crystal  space group  case  theory  remark  result
HfB2  P6/mmm  F migration by the interstitial mechanism, in the fastest direction, within the (001) plane, under 1 bar each of HF and H2, as if the solution stayed dilute and no compound formed  r2SCAN + harmonic transition-state theory  not checked against measurements  log₁₀[Φ/(atoms m⁻¹ s⁻¹)] at 100 °C -81.1; log₁₀[Φ/(atoms m⁻¹ s⁻¹)] at 400 °C -37.1; log₁₀[Φ/(atoms m⁻¹ s⁻¹)] at 800 °C -16.6
a-In–Ga–Zn–O with cation ratio In:Ga:Zn = 2:3:1  -  Ga atom (bonded to 5 O; 2.99 Å from the defect) at interstitial H (charge -1; as a hydroxyl; nearest metals Ga at 2.4 Å, Zn at 2.6 Å, In at 2.8 Å, Ga at 3.0 Å and Ga at 3.1 Å)  r²SCAN  such values missed their lab check; a learned potential made the glass; metals trap two of the electrons, and in HSE06 such forms are almost never as stable as charge +1; includes a lasting rearrangement of the glass  NQCC C_Q for Ga-71 14.1 MHz; η$_Q$ 0.24
the aqueous cleavage of the Si-O bond of SiH2(GeH3)-OH (a cluster model of SiGe) by F⁻  -  3 further explicit waters, etchant at 1 mol/L, associative path  B3LYP-D4/C-PCM  this method missed its lab check; rough, as its top isn't a saddle  free energy rise between the two structures that determine the ωB97M-V barrier (25 °C) 87.6 kJ/mol
Ca$_4$Hf$_3$O$_{10}$ in the Ruddlesden-Popper structure  -  film with +2% biaxial strain in the (001) plane, P21/c symmetry, ideal Ruddlesden-Popper frame with a ≤ b, single-domain state at constant strain and 0 K  r2SCAN+rVV10 with PBEsol's Born charges and ε∞  not checked against measurements; the Ruddlesden-Popper cell can't hold tilts that may lower it  lowest principal static k-value 18.9; middle eigenvalue of ε$_{static}$ 27.8; maximum static dielectric eigenvalue ε$_{max}$ 27.9
pristine Cu(110)  -  ordered monolayer of the carboxylic acid C13H26O2 (R-COOH → RCOO* + ½ H2, R = dodecyl), 4.46 molecules/nm², 2 per cell  rev-vdW-DF2  not checked against measurements  substrate workfunction (WF) before SAM deposition 4.73 eV
4H-carborundum  -  Mg–C complex ($\mathrm{Mg_{Si}}$–$\mathrm{C_{Si}}$), 4H polytype, Si(h) and Si(k) sites, q = +1, S = 3/2, symmetry ~Cs  PBEsol on HSE06 geometries  -  net spin magnetization summed over all C sites 2.70 electrons; net spin magnetization summed over all Mg sites 0.08 electrons; net spin magnetization summed over all Si sites 0.22 electrons
a-In-Zn-O (cation ratio In:Zn = 1:3)  -  Zn atom (bonded to 4 O; 3.86 Å from the defect) at interstitial H (charge +1; as a hydroxyl; nearest metals Zn at 2.3 Å, Zn at 2.5 Å, In at 2.8 Å, In at 2.8 Å and In at 3.0 Å)  HSE06 on r2SCAN geometries  such values missed their lab check; a learned potential made the glass; includes a lasting rearrangement of the glass  ⁶⁷Zn NMR quadrupolar coupling parameter C_Q 40.7 MHz
single interstitial Ru atom in a-Sc$_2$O$_3$  -  electron chemical potential at midgap  PBEsol on r2SCAN geometries  not checked against measurements; a learned potential made the glass  equilibrium charge state 2 e
the aqueous conversion of [Fe(CN)2(H2O)4]⁺ (octahedral, doublet, ligand bound by 2 C) to [Fe(CN)(HCN)(OH)(H2O)3]⁺ (octahedral, sextet, ligand bound by 1 C and 1 N, protonated at C)  -  balanced by liquid water; ligand, in any protonation state: cyanide  ωB97M-V/SMD//B3LYP-D4 with 12 explicit outer waters and a learned potential's vibrations  not checked against measurements; unsure by about 10 kJ/mol  standard Gibbs energy difference (products − reactants) at 25 °C 24.0 kJ/mol
monoclinic zirconium(IV) oxide  -  Ta–Ca complex ($\mathrm{Ta_{Zr}}$–$\mathrm{Ca_{Zr}}$), charge -2, spin 1/2, about C1 symmetry, nucleus: Zr with 7 O at 2.06 to 2.27 Å, 3.43 Å from the atom with the most spin  DD-PBE0 on HSE06 geometries  hardly checked against measurements for such a metal; the isotropic part lacks core polarization  axial hyperfine parameter b of ⁹¹Zr (defined by A∥ = a + 2b) 0.52 MHz
anatase titanium(IV) oxide  I4$_1$/amd, tetragonal  Fe replacing Ti, spin state with total moment 3 μB for defect charge +1 and 4 μB for defect charge 0  HSE06  the same atoms are lower as another defect; from an extrapolated curve; such barriers missed their lab check, and real ones can be far lower  ΔE$_b$ for electron capture, q = +1 (classical, from potential energy curves along the configuration coordinate) 0.56 eV
V_O near the Si$_2$N$_2$O/Si(001) interface  -  1.9 Å into the amorphous Si$_2$N$_2$O from interface 1, site bonded to 2 Si, E$_F$ at the VBM of Si, vs. O$_2$ molecules  HSE06  one site in one model; not checked against measurements  formation energy of the +2 charge state 6.64 eV; formation energy of the +1 charge state 7.13 eV; formation energy of the 0 charge state 5.07 eV
(Mg, Ti) co-doped layered hexagonal AlN with 8.33% Mg and 8.33% Ti on the cation sites, layers held flat  -  -1% biaxial strain relative to the wurtzite phase's (0001) plane, one Al$_{40}$Mg$_4$Ti$_4$N$_{48}$ SQS cell  r²SCAN  not checked against measurements  cell parameter a 3.119 angstrom; c-axis length 4.474 angstrom
bilayer of WSiGeN4 (N-Si-N-W-N-Ge-N from the bottom) on WSiGeN4 (N-Ge-N-W-N-Si-N from the bottom) in AbBcBbA BaAcAaB stacking  -  stacking order: bottom → top, anions: uppercase  r2SCAN+rVV10  not checked against measurements  interlayer spacing d (between the facing atomic planes) 2.855 angstrom; interlayer shear phonon frequency with the layers treated as rigid 21.8 cm-1; interlayer breathing mode frequency in the rigid-layer approximation 29.0 cm-1
fluorinated monoclinic HfO2(-111), with 18.3 F per nm²  -  ligand transfer F* + SiF2Cl2 → Cl* + SiF3Cl, which hands Cl to a top Hf atom (originally bonded to 5 F and 3 O), 1.31 nm² cell  rev-vdW-DF2//r2SCAN+rVV10  not checked against measurements; other bonds change too; the product has a lower form; the starting site has a lower form; the surface is metastable, as it has a lower form  net reaction energy including product desorption, relative to the separated reactants 0.75 eV; desorption energy of the volatile product 0.60 eV
Zn$_2$SnO$_4$ (P$_{4122}$) with Si/(Si+Zn) = 3.12% (7.7×10²⁰ cm⁻³)  -  r2SCAN cell dimensions of the dopant-free crystal, periodic neutral dopants on 4-coordinate sites with O ligands, local point group 2, spin-orbit effects excluded  r²SCAN  not checked against measurements; another form is close in energy, and other methods may prefer it  ratio of free-electron concentration to dopant concentration 2
luzonite-type Ga$_3$AlAs$_4$  -  Pd interstitial defect, ordered structure, atoms exchanged with the bulk elements  HSE06  a lower state may be missing; a hybrid suits this metal reservoir poorly; not checked against measurements  formation energy with the Fermi level at midgap 0.79 eV; defect charge state q (E$_F$ at midgap) 0.00 e; charge-state +1 formation energy (E$_F$ at the VB maximum) 0.71 eV; charge-state 0 formation energy (E$_F$ at the VB maximum) 0.79 eV
a-In–Ga–Zn–O with cation ratio In:Ga:Zn = 2:1:3  -  O atom (of a hydroxyl; neighbours Ga at 2.04 Å (which has 5 O), Zn at 2.17 Å (6 O), In at 2.36 Å (5 O); H at 0.972 Å; 0.97 Å from the defect) at interstitial H (charge +1; as a hydroxyl; nearest metals Ga at 2.5 Å, In at 2.5 Å, Ga at 2.8 Å, Zn at 2.9 Å and In at 2.9 Å)  LAK on r2SCAN geometries  such values missed their lab check; a learned potential made the glass  ¹⁷O quadrupolar coupling constant C_Q -6.81 MHz; η$_Q$ 0.50
a single Ti adatom at a B step (with a triangular microfacet) of Ir(111)  -  -  transition-state theory on r2SCAN+rVV10  this method missed its lab check on barriers; the program warned about an electronic state; the prefactor is assumed, and may be tenfold off  k$_{ex}$,down per path (T = 25 °C) 1.9 s⁻¹; k$_{ex}$,down per path (T = 100 °C) 560 s⁻¹; k$_{ex}$,down per path (T = 250 °C) 360000 s⁻¹; k$_{ex}$,down per path (T = 400 °C) 1.3e+07 s⁻¹
the aqueous cleavage of the Si-H bond of Si-H on the dimer of a nine-atom cage cut from Si(100) and capped with H (a cluster model of silicon) by HF2⁻ with NH4⁺  -  3 further explicit waters, etchant at 1 mol/L, its parts already together, associative path  LC-ωPBE-D3(BJ)/SMD//B3LYP-D4  this method missed its lab check; the vibrations don't confirm a saddle  Gibbs free energy of the first transition state (Si-F bond formation and 2 H transfers) relative to the separated reactants at 25 °C 94.2 kJ/mol
ZrO$_2$ + 12.5 at.% Sc (cation basis), orthorhombic Pbca, antipolar, with 3.12% of O sites empty to balance the dopant charge  -  -2% biaxial strain relative to the polar phase's (001) plane, lowest-energy orientation for this phase, one Zr$_{28}$Sc$_4$O$_{62}$ SQS cell  PBEsol  not checked against measurements; the polar phase is strongly distorted  ΔE vs. polar Pca21 film -29.5 meV per formula unit
alpha-aluminum(III) oxide  -  O–Hf complex ($\mathrm{O_{i}}$–$\mathrm{Hf_{Al}}$), lowest-energy configuration for each charge state  HSE06  the supercell may bias an open shell's anisotropy; not checked against measurements  shift of the defect formation energy on -1.5% hydrostatic volume change, q = +2, Fermi level pinned at the valence band maximum 491 meV; shift of the defect formation energy on +1.5% hydrostatic volume change, q = +2, Fermi level pinned at the valence band maximum -476 meV; ΔE$_{form}$ (-2% biaxial strain, (001) plane, q = +2, E$_F$ at VBM) 1289 meV; ΔE$_{form}$ (+2% biaxial strain, (001) plane, q = +2, E$_F$ at VBM) -789 meV; ΔE$_{form}$ (-1% strain, uniaxial stress ∥ [100], q = +2, E$_F$ at VBM, most stable orientation) 200 meV; ΔE$_{form}$ (+1% strain, uniaxial stress ∥ [100], q = +2, E$_F$ at VBM, most stable orientation) -171 meV
a-In–Ga–Zn–O with cation ratio In:Ga:Zn = 1:4:1  -  O atom (bonded to 1 In and 2 Ga at 1.84 to 2.11 Å), defect-free, melt-quenched sample 3  HSE06 on r2SCAN geometries  such values missed their lab check; a learned potential made the glass  ¹⁷O quadrupolar coupling constant C_Q 6.08 MHz
reaction TiCpCl3* + SiH3* → TiCpCl2* + SiH3Cl* on Si/Ti-terminated Ti5Si3(0001)  -  -  harmonic transition-state theory on rev-vdW-DF2  this method missed its lab check on barriers; the program warned about an electronic state; an adsorbate's ring lies on the surface, and has nearly left its metal  log10 of the site-normalized backward rate constant in s⁻¹ at unit coverages, 300 °C -16.4
interstitial Ir in a-SiOₓ with stoichiometry parameter x = 1.75  -  charge state 0, ground-state site in each structural model, averaged over models  PBEsol on r2SCAN geometries  not checked against measurements; the glass is a bond-switching model  solution energy referenced to bulk Ir 3.33 eV; formation energy with μ_Ir set to the energy of an isolated Ir atom -5.04 eV
monoclinic (P21/c) Hf$_{0.5}$Zr$_{0.5}$O$_2$ where La occupies 3.12% of the cation sites and H occupies 1.56% of the anion sites  -  zero pressure, one Zr$_{16}$Hf$_{15}$LaO$_{63}$H SQS  HSE06  not checked against measurements  calculated band-gap energy (counting any defect levels) 5.5 eV
cuprite (red copper oxide)  -  vacancy–Zn complex ($\mathrm{V_{O}}$–$\mathrm{Zn_{Cu}}$), charge -1, atom: Zn with 1 O at 2.01 Å and 2 Cu at 2.44 to 2.58 Å, part of the defect  r2SCAN ΔSCF  such values missed their lab check, which had only other elements  initial-state contribution to the Zn 2p core-level shift relative to substitutional Zn on the Cu site in charge state +1 -1.78 eV
pristine W(110)  -  C atom (in CH3; bonded to 3 H, and to 3 W of the surface; one of 3 alike) of the adsorbed product of the step AlMe* → Al* + Me* (earlier: AlMe3 monomer dissociates at its bond to Me, then the fragment gives Me to the face), surface concentration Γ = 0.88 nm⁻²  r2SCAN ΔSCF on r2SCAN+rVV10 geometries  not checked against measurements; the product may have lower forms  ΔBE(C 1s) vs. C bonded to 3 H and Al in AlMe3(g) (adsorbate-free surface work function added) -0.10 eV; initial-state part of the C 1s shift (relative to C bonded to 3 H and Al in gaseous AlMe3, after adding the adsorbate-free surface's work function) 3.16 eV; final-state (screening) part of the C 1s shift (relative to C bonded to 3 H and Al in gaseous AlMe3, after adding the adsorbate-free surface's work function) -3.26 eV
the aqueous cleavage of the Ge-Ge bond of Ge(GeH3)(OH)2-GeH3 (a cluster model of germanium) by water  -  1 further explicit water, in pure water, direct path with no adduct  ωB97M-V/C-PCM//B3LYP-D4  this method missed its lab check; ωB97M-V's barriers for Ge and SiGe are far above those from measured etch rates  ΔG‡ at 25 °C (maximum rise in G from the reactants or any prior minimum) 153.2 kJ/mol; log10 of the Eyring rate constant per bond (s⁻¹) in pure water at 25 °C -14.0
ZrSSe(S-Zr-Se)/SnSe$_2$ on sliding AbC AbC → AbC BcA, ZrSSe on top and its atoms listed from the bottom  -  anion positions in capital letters, lowest plane first, strained to remove the lattice mismatch  rev-vdW-DF2  not checked against measurements; sensitive to the choice of valence shells  interlayer binding energy, AbC AbC stacking 18.10 meV/Å^2; barrier to interlayer sliding from the AbC AbC stacking order 23.83 meV per unit cell; area-normalized sliding barrier from AbC AbC stacking 1.934 meV/Å^2; sliding activation energy out of AbC BcA stacking 4.48 meV per unit cell; peak shear stress τ$_{max}$, sliding from the AbC AbC stacking 354 MPa
an O vacancy with added 2 F near the interface of HfO2 on Ge(001)  -  0.4 Å into the amorphous HfO2 from interface 1, the upper (001) face of Ge against HfO2  HISS  one site in one model; includes a wider rearrangement of the stack; not checked against measurements  total binding energy with respect to 2 isolated F atoms (positive = stable), with the charge state held at 0 10.24 eV; total binding energy with respect to 2 isolated F atoms (positive = stable), with the charge state held at -1 10.43 eV; total binding energy with respect to 2 isolated F atoms (positive = stable), with the charge state held at -2 10.40 eV; energy to remove 2 F atoms to the free-atom limit, Fermi level at the top of the Ge valence band 10.24 eV; energy to remove 2 F atoms to the free-atom limit, Fermi level at the Ge midgap 10.24 eV; E$_{bind}$ (positive = bound) referenced to 2 F atoms in vacuum, E$_F$ = E$_C$ of Ge 10.24 eV
diamond cubic elemental silicon  Fd$\bar{3}$m, cubic  Sb–Pt complex ($\mathrm{Sb_{Si}}$–$\mathrm{Pt_{Si}}$), charge 0, spin 1/2, about Cs symmetry, nucleus: Pt with 3 Si at 2.30 to 2.33 Å and 1 Sb at 2.55 Å, part of the defect and with the most spin  HSE06  transition-metal guests' couplings missed their lab check; much of the isotropic part may be the PAW potential's error; the orbital term is left out, and may be large  ¹⁹⁵Pt hyperfine A-tensor eigenvalue closest to zero 295 MHz; principal component of A(¹⁹⁵Pt) with the middle absolute value -616 MHz; largest-magnitude principal value of the ¹⁹⁵Pt hyperfine tensor -617 MHz; core-polarisation contribution to the ¹⁹⁵Pt Fermi-contact hyperfine constant -113 MHz